DFT results

| compound | symmetry | functional | formation energy per atom [eV/atom] |
|---|---|---|---|
| RbZnCO₃F | P6̄m2, No. 187 | SevenNet-0 (machine-learned potential) | -1.69 |